Calculated properties

When the (1 0 0) SrLa$_2$S$_2$F$_4$ surface (I4/mmm) (t$_{film}$ = 6.0 Å) is calculated with HISS, the electron affinity is 2.59 eV.

We ran r2SCAN+rVV10 on the (11$\bar{2}$0) Ca$_3$N$_2$ surface (P$\bar{3}$m1) (t$_{film}$ = 5.8 Å) and found that its electron affinity is 2.25 eV.

When the (110) surface of Mg2Nb2O7 (C2/m) (5.2 Å film) is calculated with PBEsol, the electron affinity is 3.61 eV.

We ran HSE12s on the (0 0 1) Ba$_2$Si surface (Pnma) (t$_{film}$ = 19.9 Å) (remark: doubtful: the run may have ended in a false, metastable or unconverged electronic or spin state) and found that its electron affinity is 1.88 eV.

When the (0 0 1) AlP surface (P4$_2$/mnm) (t$_{film}$ = 3.9 Å) is calculated with r2SCAN, the electron affinity is 3.48 eV.

We ran r2SCAN on the (0 1 0) Zn$_3$SeTe$_2$ surface (Cc) (t$_{film}$ = 18.8 Å) and found that its electron affinity is 3.56 eV.

When the (10$\bar{1}$1) BaBi$_2$O$_6$ surface (P$\bar{3}$1m) (t$_{film}$ = 14.8 Å) is calculated with PBEsol, the electron affinity is 5.57 eV.

When the (11-20) surface of LiLuTe2 (P-3m1) (8.4 Å film) is calculated with HSE06, the electron affinity is 3.32 eV.

We ran HSE06 on the (001) surface of LuAgTe2 (P-421m) (9.2 Å film) and found that its electron affinity is 3.30 eV.

We ran optB88-vdW on the (0 1 0) Cu$_2$HfS$_3$ surface (P2$_1$/m) (t$_{film}$ = 3.6 Å) and found that its electron affinity is 4.39 eV.

We ran PBEsol on the (110) surface of Rb2AgRhCl6 (Fm-3m) (7.0 Å film) and found that its electron affinity is 5.27 eV.

When the (0 1 0) CsKC$_2$ surface (Pnma) (t$_{film}$ = 11.7 Å) is calculated with SG4, the electron affinity is 0.74 eV.

We ran PBEsol+D3 on the (1 0 0) MgCd$_2$S$_2$Se surface (Imm2) (t$_{film}$ = 8.3 Å) and found that its electron affinity is 4.21 eV.

When the (11-20) surface of KLiPdCl6 (P312) (9.4 Å film) is calculated with HISS, the electron affinity is 7.17 eV.

We ran PBEsol on the (1 0 0) Pb$_2$Sn$_2$SeTe$_3$ surface (C2/m) (t$_{film}$ = 21.8 Å) and found that its electron affinity is 4.53 eV.

We ran HSE06 on the (100) surface of UOS (P4/nmm) (3.7 Å film) (remark: doubtful) and found that its electron affinity is 3.47 eV.

We ran HISS on a sheet of Mo5S6Se4 (Cm) (2 layers) and found that its electron affinity is 4.24 eV.

When a free-standing 2D crystal of CaMgP$_2$Se$_6$ (R3) (3-layer-thick film) is calculated with LDA, the electron affinity is 4.34 eV.

We ran r2SCAN on the (100) surface of Tl2HgSnTe4 (I-42m) (16.8 Å film) and found that its electron affinity is 4.60 eV.

When the (001) surface of RbSb (P212121) (19.1 Å film) is calculated with r2SCAN+rVV10, the electron affinity is 1.34 eV.

We ran PBEsol on the (100) surface of Mg2SnSiP4 (I-4) (14.5 Å film) and found that its electron affinity is 3.93 eV.

We ran PBEsol on the (1 0 0) trirutile ZnTa$_2$O$_6$ surface (t$_{film}$ = 7.1 Å) and found that its electron affinity is 4.37 eV.

We ran WC on the (0 0 1) monoclinic ZrO$_2$ surface (t$_{film}$ = 10.4 Å) and found that its electron affinity is 3.47 eV. In experiments on ZrO2 (phase not stated), the electron affinity is 2.07 eV.

When the (1 0 0) AgCd$_2$GaO$_4$ surface (I$\bar{4}$2m) (t$_{film}$ = 10.2 Å) is calculated with LDA, the electron affinity is 6.54 eV.